Calculations on a substitutional fluorine impurity (F_O) in low-density (4.75 g cm⁻³) amorphous InGaZnO4 (per-site values, averaged) with HISS + transition-state theory with r²SCAN prefactors (remark: a learned potential made the glass; not checked against measurements; a lower hop is often missed; one hop doesn't show how mobile it is) yield a log10(rate/s⁻¹) of the lowest-barrier F hop to a new site, q = +1, T = 100 °C of -10.3, a log10(rate/s⁻¹) of the lowest-barrier F hop to a new site, q = +1, T = 250 °C of -3.5 and a log10(rate/s⁻¹) of the lowest-barrier F hop to a new site, q = +1, T = 400 °C of 0.2. Calculations on a substitutional chlorine impurity (Cl_O) in amorphous In-Ga-Zn-O of composition In:Ga:Zn = 2:1:1 (per-site values, averaged) with HSE06 (relaxed in HSE06) + transition-state theory with r²SCAN prefactors (remark: a learned potential made the glass; not checked against measurements; a lower hop is often missed; one hop doesn't show how mobile it is) yield a log10(rate/s⁻¹) of the lowest-barrier Cl hop to a new site, q = +1, T = 100 °C of -10.7, a log10(rate/s⁻¹) of the lowest-barrier Cl hop to a new site, q = +1, T = 250 °C of -3.9 and a log10(rate/s⁻¹) of the lowest-barrier Cl hop to a new site, q = +1, T = 400 °C of -0.2. Calculations on interstitial O in amorphous Ga-Zn oxide (Ga:Zn = 5:1) (mean over sites) with HISS + transition-state theory with r²SCAN prefactors (remark: a learned potential made the glass; not checked against measurements; a lower hop is often missed) yield a log10 of the excess oxide-ion jump frequency per second via the lowest-barrier path, q = -2, at 100 °C of -2.5, a log10 of the excess oxide-ion jump frequency per second via the lowest-barrier path, q = -2, at 250 °C of 2.1 and a log10 of the excess oxide-ion jump frequency per second via the lowest-barrier path, q = -2, at 400 °C of 4.6. With HSE06 (relaxed in HSE06) + transition-state theory with r²SCAN prefactors, we obtain for H interstitial in amorphous In-W-O (In:W = 5:1) (per-site values, averaged) (remark: a learned potential made the glass; not checked against measurements; in r2SCAN it would probably ionise first at some sites) a log10 of the hop rate (s⁻¹) for the lowest-barrier jump of metal-bound H to form a hydroxyl, charge state -1, 100 °C of 0.6, a log10 of the hop rate (s⁻¹) for the lowest-barrier jump of metal-bound H to form a hydroxyl, charge state -1, 250 °C of 4.1 and a log10 of the hop rate (s⁻¹) for the lowest-barrier jump of metal-bound H to form a hydroxyl, charge state -1, 400 °C of 6.2. With HISS + transition-state theory with r²SCAN prefactors, we obtain for Cl on O's site in amorphous In-Zn oxide (In:Zn = 1:5) (mean over sites) (remark: a learned potential made the glass; not checked against measurements; a lower hop is often missed; one hop doesn't show how mobile it is) a log10(rate/s⁻¹) of the lowest-barrier Cl hop to a new site, q = +1, T = 100 °C of -5.2, a log10(rate/s⁻¹) of the lowest-barrier Cl hop to a new site, q = +1, T = 250 °C of -0.1 and a log10(rate/s⁻¹) of the lowest-barrier Cl hop to a new site, q = +1, T = 400 °C of 2.8. With HSE06 + transition-state theory with r²SCAN prefactors, we obtain for O-site F in amorphous Ga-Zn mixed oxide ([Ga]:[Zn] = 1:2) (per-site values, averaged) (remark: a learned potential made the glass; not checked against measurements; a lower hop is often missed; one hop doesn't show how mobile it is) a log10(rate/s⁻¹) of the lowest-barrier F hop to a new site, q = +1, T = 100 °C of -10.1, a log10(rate/s⁻¹) of the lowest-barrier F hop to a new site, q = +1, T = 250 °C of -3.4 and a log10(rate/s⁻¹) of the lowest-barrier F hop to a new site, q = +1, T = 400 °C of 0.3. Calculations on a single N2 molecule in an interstitial position in amorphous 1:5 Ga-Zn oxide (mean of void-adjacent sites) with HISS + transition-state theory with r²SCAN prefactors (remark: a learned potential made the glass; not checked against measurements; a lower hop is often missed; one hop doesn't show how mobile it is) yield a decimal logarithm of the lowest-barrier N2 hopping rate per second at 100 °C, charge 0 of -9.0, a decimal logarithm of the lowest-barrier N2 hopping rate per second at 250 °C, charge 0 of -2.7 and a decimal logarithm of the lowest-barrier N2 hopping rate per second at 400 °C, charge 0 of 0.8.